DFT results

compound; system; method; remark; highest occupied energy level vs. that of the polar Pca2_1 polymorph, aligned on the anions [eV]; conduction band edge relative to that of the polar Pca21 phase, with levels aligned at the anions [eV]
tetragonal (P42/nmc) ZrO2:Bi with Bi at a cation-site fraction of 18.8% and compensating V_O at an O-site fraction of 4.69%; fully relaxed, single Zr26Bi6O61 SQS; HSE06 on r2SCAN+rVV10 geometries; "not checked against measurements; a more distorted form of the stress-free polar phase is lower"; 0.13; 0.65
antipolar orthorhombic (Pbca) ZrO2 doped with 12.5 cat.% Te; fully relaxed, single Zr28Te4O64 SQS; HSE06 on r2SCAN+rVV10 geometries; not checked against measurements; 0.05; -0.16
P21/c Hf0.5Zr0.5O2 with 12.5% of the cations replaced by Sm, charge-balanced by O vacancies at 3.12% site concentration; fully relaxed, single Hf14Zr14Sm4O62 SQS; HSE06 on r2SCAN+rVV10 geometries; "not checked against measurements; the polar phase is strongly distorted; 4f levels left out"; -0.11; -0.20
antipolar orthorhombic (Pbca) Hf0.5Zr0.5O2 with Lu on 6.25% of the cation sites and compensating vacancies on 1.56% of the O sites; stress-free, one quasi-random Hf15Zr15Lu2O63 cell; HSE06 on r2SCAN+rVV10 geometries; not checked against measurements; -0.10; 0.02